First-principles data

Calculations on Fe on Ga's site next to a vacancy of Ga in wurtzite GaN (space group P63mc) (net spin 5 μB at charge -1 and 6 μB at charge -2) with HISS (remark: may be a broken-symmetry spin state; the spin is unsure) yield a mass-weighted displacement ΔQ between the charge states (-1/-2) of 1.38 amu^½ Å and a largest displacement of an atom between the charge states (-1/-2) of 0.09 Å.

Calculations on Ti(CH3CH(CH2)O)(CH3CH(CH3)O)3 adsorbed on Si/Ti-terminated C54-TiSi2(131) (axes a < b < c) with rev-vdW-DF2 (remark: this method missed its lab check) yield a formation energy (against Ti(s), CH4(g), H2O(g) and H2(g)) of 0.91 eV.

With rev-vdW-DF2, we obtain for HF adsorbed on Si-terminated NbSi$_2$(10$\bar{1}$2) precovered with 16.3 F per nm² (1.53 nm² surface supercell) (remark: the surface itself rearranges; the layer has a lower arrangement that the search missed; may include a further rebuilding of the surface) a net Bader charge on the adsorbate of -0.01 e, a work function change on adsorption of 0.02 eV and a highest harmonic wavenumber of the adsorbate of 3776 cm-1.

With PBEsol on r2SCAN+rVV10 geometries, we obtain for an unsupported 8-cation-layer (011) slab cleaved from ferroelectric o-Hf$_{0.5}$Zr$_{0.5}$O$_2$ (Pca21) (polar axis along c, alternating Hf/Zr layers, 3 OH⁻ added to the positive face and 3 H⁺ to the negative face per 1×2 cell (75 Å²)) (remark: not checked against measurements; it may have no barrier to the lower form; sensitive to the arrangement of H; only metastable) a vacuum level at the polarization's positive face minus that at its negative face of -0.20 eV.

Calculations on an yttrium–vacancy defect pair (YAl–VAl) in wurtzite aluminum nitride (space group P6$_3$mc, No. 186) (charge -1, spin 1, about Cs symmetry, nucleus: Al with 4 N at 1.86 to 1.90 Å, 1.86 Å from the atom with the most spin, mean of 2 alike) with r2SCAN on HSE06 geometries yield a net spin on the atom (in its Voronoi cell) of -0.001 electrons.

With RPBE, we obtain for a single Mn adatom on Au(111) under 3% of biaxial tension (remark: the same calculation in r2SCAN+rVV10 missed its lab check on metal adatoms) an adsorption energy from the free atom (negative if bound) of -2.360 eV.

Calculations on Mo substituting for Si at the coincidence interface of tetragonal WSi2(110) with Ti-terminated TiN(111) (one solute atom per 0.71 nm², matched at 4:9 surface cells, rotated by 0.2°, TiN strained by 1.2% and 0.4%) with RPBE (remark: the same calculation in r2SCAN missed its lab check; an idealized interface, with no sites tried inside the TiN; the conductor would break within itself first) yield a Rice-Wang change in the work of separation per solute atom (negative if embrittling) (solute on the WSi2 fracture surface) of -0.96 eV.

With RPBE on r2SCAN geometries, we obtain for one impact of a neutral 25 eV He atom on pristine W(100) (normal incidence, impact parameter 0.55 Å to a topmost W and 1.49 Å to a second W 1.5 Å below the top, T = 0 K, at maximum force on the projectile) (remark: not checked against measurements; one trajectory, not a mean) a potential energy (relative to the slab at rest and the projectile far away) of 18.92 eV.

With DFT-r2SCAN, we obtain for an In atom (bonded to 5 O; 2.54 Å from the defect) at interstitial H (charge +1; as a hydroxyl; nearest metals Ga at 2.3 Å, In at 2.5 Å, Ga at 2.8 Å, In at 2.9 Å and Zn at 3.0 Å) in amorphous 5:1:3 indium-gallium-zinc oxide (remark: such values missed their lab check, which had only other elements; a learned potential made the glass; includes a lasting rearrangement of the glass) a quadrupole coupling C_Q of ¹¹⁵In of 209 MHz and a field-gradient asymmetry η of 0.76.

Calculations on ZrO$_2$:Ba,Nb (6.25 and 12.5 cat%, respectively) in the monoclinic P21/c phase (cell and ions relaxed to zero stress, single Zr$_{26}$Nb$_4$Ba$_2$O$_{64}$ SQS cell) with DFT-r2SCAN (remark: not checked against measurements) yield a shortest edge of the pseudocubic cell of 5.206 Å, a middle edge of the pseudocubic cell of 5.235 Å and a longest edge of the pseudocubic cell of 5.361 Å.

Calculations on the etch step (*O)3SiF + H(g) → (*O)2SiF• + *OH (H• breaking the Si-O back bond, from the O side) on α-cristobalite SiO2(101) with 4.9 F per nm² (1.63 nm² cell) with r2SCAN+rVV10 yield a change in the cell's outward dipole (with the products adsorbed, from the surface before the step) of 0.11 e Å.

With PBEsol ΔSCF on r2SCAN+rVV10 geometries, we obtain for an N atom (in C6H18N3Sn; bonded to 2 C and Sn, and to Si of the surface; N-C 1.49 Å, N-Sn 2.30 Å, N-surface Si 1.89 Å) of reacted Sn(NMe2)4 (split into C6H18N3Sn (on Ni and Si) and C2H6N (on Si)) on bare NiSi(010), in the setting Pnma, whose b is the shortest axis (coverage 0.44 per nm²) (remark: its lab check passed, but had no case like this; the thin slab distorts; the surface is metastable, as it has a lower form; other products may be lower) a core-level N 1s binding energy (from the Fermi level, calibrated to one measured line) of 399.55 eV.

Calculations on the attack of two HF on the Si–O bond of Si(NH$_2$)$_2$(OH)–OSiH$_3$ (SiON cluster model) in water (3 additional explicit water molecules, 1 M preassociated etchant, associative pathway) with PBE0-D3(BJ)/SMD//B3LYP-D4 (remark: this method missed its lab check; the change with temperature is unreliable; probably overstates the barrier, as another protonated group would leave first) yield a log10 of the Eyring rate per bond in s⁻¹ (80 °C, 1 mol/L of preassociated etchant) of 0.6.

With DFT-HSE06, we obtain for an O vacancy with 2 H atoms added near the interface between HfO$_2$ and Si(001) (2.7 Å from the upper (001) face of Si, interface 1, into amorphous HfO$_2$) (remark: one site in one model; a nearby site is lower; a lower state of another sort isn't counted; a lower structure may be missing; the passivant doesn't stay bonded at the defect; not checked against measurements) a binding energy (positive if bound) relative to 2 free H atoms (Fermi level at the VBM of Si) of 4.96 eV.

Calculations on the protonolysis reaction WH$_2$(CH$_3$)$_4$(g) + H$_2$(g) → WH$_3$(CH$_3$)$_3$(g) + CH$_4$(g) with r2SCAN-D4//ωB97X-D3(BJ) (remark: the same calculation in ωB97M-V missed its lab check on activation energies) yield an activation enthalpy at 298 K (from separated reactants, singlet path) of 48.3 kJ/mol.

With PBEsol on HSE06 geometries, we obtain for an O vacancy with added 2 F (charge +2; 0.3 Å into the orthorhombic Hf0.5Zr0.5O2 from the interface; nearest its centre are F at 1.3 Å, Hf at 1.3 Å and O at 1.7 Å) in a stack of (100)-oriented orthorhombic Hf$_{0.5}$Zr$_{0.5}$O$_2$ on amorphous SiO$_2$ (remark: atoms' shifts narrowly missed their lab check; one small model of the interface; the alloy is an ordered stand-in; the defect has rebonded away from its first site) an initial-state O 1s binding-energy shift caused by the defect (one atom 3.8 Å from the defect's centre) of 0.35 eV, an initial-state O 1s binding-energy shift caused by the defect (one atom 3.9 Å from the defect's centre) of 0.46 eV, an initial-state O 1s binding-energy shift caused by the defect (one atom 4.1 Å from the defect's centre) of 0.47 eV, an initial-state Zr 3d binding-energy shift caused by the defect (one atom 4.3 Å from the defect's centre) of 0.81 eV, an initial-state O 1s binding-energy shift caused by the defect (one atom 4.4 Å from the defect's centre) of 0.56 eV and an initial-state O 1s binding-energy shift caused by the defect (one atom 5.1 Å from the defect's centre, the lower in value of 2 sorts there) of 0.35 eV.

Calculations on near-interfacial V_O defect with one H atom added, a-HfO$_2$ on a-Al$_2$O$_3$ (0.9 Å into the a-Al$_2$O$_3$ from interface 1) with DFT-HSE06 (remark: one site in one model; not checked against measurements) yield a binding energy (positive if bound) relative to a free H atom (charge +1 before and after) of 3.89 eV and a binding energy (positive if bound) relative to a free H atom (charge 0 before and after) of 2.24 eV.

Calculations on one H2 molecule on free-standing monolayer 1H-MoS2 with two neighbouring S vacancies in the upper face (dissociated and chemically bound to the sheet) with r2SCAN+rVV10 (remark: one such state, which may not be the lowest) yield a calculated gap between the filled and empty levels at Γ (in a periodic sheet of 79 atoms) of 0.48 eV.

Calculations on a Zn atom (bonded to 3 O at 1.88 to 1.99 Å) in amorphous 2:1:3 indium-gallium-zinc oxide (defect-free, melt-quenched sample 3) with r2SCAN with semicore states (remark: such values missed their lab check; a learned potential made the glass) yield a quadrupole coupling C_Q of ⁶⁷Zn of 51.8 MHz.

Calculations on a cadmium–magnesium defect pair (CdGa–MgGa) in zinc-blende gallium phosphide (charge -1, spin 1/2, about Cs symmetry, nucleus: Ga with 4 P at 2.30 to 2.37 Å, 2.3 Å from the atom with the most spin, mean of 2 alike) with r2SCAN on HSE06 geometries yield a net spin on the atom (in its Voronoi cell) of -0.001 electrons.

With DFT-r2SCAN, we obtain for hafnium replacing indium (HfIn) in zinc-blende indium phosphide (space group F$\bar{4}$3m, No. 216) (charge +1, atom: P with 1 Hf at 2.50 Å and 3 In at 2.60 to 2.61 Å, 2.5 Å from the defect) a Bader charge of P (ground state) of -1.04 e and a change in the Bader charge of P (from the perfect crystal) of -0.22 e.

Calculations on a phosphorus–titanium defect pair (PSi–TiHf) in hafnon (hafnium silicate) (energetically preferred configuration in each charge state) with DD-r2SCAN (remark: not checked against measurements) yield a relaxation volume (charge 0) of -3.6 Å³.

Calculations on a surface Si atom (bonded to Si and 2 Ge, and to O of the adsorbate; 0.6 Å below the adsorbate-free surface's top heavy atom) beside intact adsorbed O2 on clean p(2×2)-reconstructed Si$_{0.5}$Ge$_{0.5}$(100) surface with asymmetric dimers (adsorbed at an areal density of 0.82/nm²) with r2SCAN+rVV10 (remark: one random arrangement of the alloy; at best metastable, as a reacted form is lower) yield a bond length Si-Si of 2.36 Å, a shortest bond length Si-Ge of 2.36 Å, a longest bond length Si-Ge of 2.41 Å and a bond length Si-O (to the adsorbate) of 1.71 Å.

Calculations on a platinum–selenium defect pair (PtSi–SeSi) in diamond cubic silicon (space group Fd$\bar{3}$m, No. 227) (charge +1, spin 1/2, about C1 symmetry, nucleus: Se with 3 Si at 2.43 Å and 1 Pt at 2.52 Å, part of the defect, 2.52 Å from the atom with the most spin) with PBEsol on HSE06 geometries (remark: sensitive to the k-mesh; rough, as it's sensitive to the k-mesh; the isotropic part lacks core polarization; in a test radical the isotropic part was over 25% off the all-electron value) yield an isotropic ⁷⁷Se hyperfine coupling a of 379 MHz and an axial ⁷⁷Se hyperfine coupling b (A∥ = a + 2b) of 3.38 MHz.